{"formula": "chalcopyrite silver aluminium selenide", "case": "(110)-plane biaxial strain: -1.5%", "xc": "PET-MAD-S 1.6 (machine-learned potential)", "energy relative to the unstrained structure [meV/atom]": 2.923, "average of the two in-plane principal stresses (tension taken as positive) [GPa]": -1.265}
{"formula": "HfMoO5", "sg": "#6", "case": "(001)-plane biaxial strain: -3%", "xc": "PET-OMat-S+D3(BJ) (machine-learned potential)", "energy relative to the unstrained structure [meV/atom]": 19.80, "average of the two in-plane principal stresses (tension taken as positive) [GPa]": -7.843}
{"formula": "SnWS3Se", "sg": "P3m1", "case": "+2% biaxial strain in the (0001) plane, other dimensions held", "xc": "PBE+D3(BJ)", "energy relative to the unstrained structure [meV/atom]": 11.02, "average of the two in-plane principal stresses (tension taken as positive) [GPa]": 4.363}
{"formula": "Bi2FeO6Sc", "sg": "#146", "case": "(0001)-plane biaxial strain: +3%, cell clamped out of plane", "xc": "SevenNet-l3i5 (machine-learned potential)", "energy relative to the unstrained structure [meV/atom]": 20.87, "average of the two in-plane principal stresses (tension taken as positive) [GPa]": 7.532}
{"formula": "HfS2Se2Sn", "case": "isolated sheet, in-plane uniaxial ε = +0.8%, ⊥ shortest lattice translation", "xc": "DFT-PBE", "energy relative to the unstrained structure [meV/atom]": 0.336, "uniaxial membrane stress (negative in compression) [N/m]": 0.361}
{"formula": "Au9HgSn2", "sg": "#5", "case": "(001)-plane biaxial strain: +2%", "xc": "DFT-PBE", "remark": "doubtful", "energy relative to the unstrained structure [meV/atom]": 3.644}
{"formula": "molybdenum ditelluride", "case": "isolated sheet, in-plane uniaxial ε = +2%, ⊥ shortest lattice translation", "xc": "PET-MAD-S 1.6 (machine-learned potential)", "energy relative to the unstrained structure [meV/atom]": 3.337, "uniaxial membrane stress (negative in compression) [N/m]": 1.516}
{"formula": "Cd2SSe", "sg": "#123", "case": "+1.6% [001] uniaxial strain", "xc": "PBEsol+D3", "energy relative to the unstrained structure [meV/atom]": 2.301, "stress along the uniaxial loading direction (positive for tension) [GPa]": 2.033}
{"formula": "graphite (C)", "sg": "P63/mmc", "case": "+1% biaxial strain in the (0001) plane", "xc": "GFN1-xTB (tight binding)", "energy relative to the unstrained structure [meV/atom]": 7.783, "average of the two in-plane principal stresses (tension taken as positive) [GPa]": 14.24}
{"formula": "GeSi11", "sg": "C2", "case": "+2.25% shear strain between [100] and [010]", "xc": "PET-OMAD-S (machine-learned potential)", "energy relative to the unstrained structure [meV/atom]": 2.034, "shear stress [GPa]": 1.404}
{"formula": "Ge4Si3Sn", "sg": "#38", "case": "(010)-plane biaxial strain: -2%", "xc": "PET-OMAD-S (machine-learned potential)", "energy relative to the unstrained structure [meV/atom]": 7.358, "average of the two in-plane principal stresses (tension taken as positive) [GPa]": -2.597}
{"formula": "GaInSeTe", "sg": "#69", "case": "(001)-plane biaxial strain: +2.25%", "xc": "PET-MAD-S 1.6 (machine-learned potential)", "energy relative to the unstrained structure [meV/atom]": 4.325, "average of the two in-plane principal stresses (tension taken as positive) [GPa]": 1.031}
{"formula": "HfN2Zr", "sg": "#187", "case": "+1.6% [1-100] uniaxial strain", "xc": "PET-OMat-S (machine-learned potential)", "energy relative to the unstrained structure [meV/atom]": 3.576, "stress along the uniaxial loading direction (positive for tension) [GPa]": 6.049}
{"formula": "WMoS2Se2", "sg": "P-6m2", "case": "+3% biaxial strain in the (0001) plane, other dimensions held", "xc": "PBE+D3(BJ)", "energy relative to the unstrained structure [meV/atom]": 25.09, "average of the two in-plane principal stresses (tension taken as positive) [GPa]": 6.972}
{"formula": "hafnia", "sg": "#137", "case": "(001)-plane biaxial strain: +0.75%", "xc": "PET-OMAD-S (machine-learned potential)", "energy relative to the unstrained structure [meV/atom]": 2.120, "average of the two in-plane principal stresses (tension taken as positive) [GPa]": 4.138}
{"formula": "C2Ge2Si3Sn", "sg": "#25", "case": "(001)-plane biaxial strain: +3%, cell clamped out of plane", "xc": "DFT-r2SCAN", "remark": "doubtful", "energy relative to the unstrained structure [meV/atom]": 20.76}